{"compound": "Al2TiO5", "space_group": "Cmc21", "system": "+2% uniaxial strain along [010]", "method": "rigid-ion Morse (force field)", "volume [Å³/atom]": 10.2}
{"compound": "CdO2Pb", "space_group": "P4/mmm, tetragonal", "method": "rVV10", "volume [Å³/atom]": 16.1}
{"compound": "LaSi2NbO8", "space_group": "I-4m2", "system": "on the lattice of YSi2NbO8", "method": "r2SCAN", "remark": "doubtful", "hole mass (harmonic mean over directions) [m_e]": 1.093}
{"compound": "S4TaW", "space_group": "P-3m1, trigonal", "method": "LDA", "density of states within about 0.4 eV of the Fermi level [states/eV per atom]": 0.319}
{"compound": "EuFe4Ge2", "space_group": "P4_2/mnm, tetragonal", "method": "PBE+U", "volume [Å³/atom]": 15.8}
{"compound": "BaBF4I", "space_group": "F-43m", "method": "HSE06", "calculated smallest direct gap [eV]": 6.217}
{"compound": "ordered ZnS0.5Se0.5", "space_group": "P-4m2, tetragonal", "system": "-1.5% uniaxial strain along [100]", "method": "PBE+U", "calculated smallest direct gap [eV]": 1.707}
{"compound": "MnSe", "space_group": "R-3m, rhombohedral", "system": "on the lattice of MnS", "method": "WC+U", "magnetic moment [μB/atom]": 0.00}
{"compound": "ordered Hf0.5Zr1.5MoN3", "space_group": "P-3m1, trigonal", "method": "PBE", "volume [Å³/atom]": 11.6}
{"compound": "CdI2-type PtSe2", "system": "at 1 GPa", "method": "PBE+D3(BJ)", "density of states within about 0.2 eV of the Fermi level [states/eV per atom]": 0.244}
{"compound": "ordered Ge0.5Si0.5C", "space_group": "R3m, rhombohedral", "method": "LAK", "formation energy [eV/atom]": 0.06}
{"compound": "Br6Cu2Mn", "system": "2D form", "method": "LDA", "magnetic moment [μB/atom]": 0.33}
{"compound": "ScAl2B3N6", "space_group": "P-6m2", "system": "on the lattice of GaAl2B3N6", "method": "rVV10", "density of states within about 0.4 eV of the Fermi level [states/eV per atom]": 0.135}
{"compound": "MgPb", "space_group": "Pmma, orthorhombic", "system": "+3% biaxial strain in the (001) plane, other dimensions held", "method": "revPBE", "remark": "doubtful", "density of states within about 0.2 eV of the Fermi level [states/eV per atom]": 0.417}
{"compound": "rhombohedral Sb", "system": "-2% biaxial strain in the (10-10) plane", "method": "r2SCAN", "remark": "doubtful", "density of states within about 0.2 eV of the Fermi level [states/eV per atom]": 0.065}
{"compound": "TaWN2", "space_group": "P3m1", "system": "+1.6% biaxial strain in the (0001) plane", "method": "PET-OMAD-S (machine-learned potential)", "energy relative to the unstrained cell [meV/atom]": 6.842, "mean in-plane stress, positive in tension [GPa]": 5.490}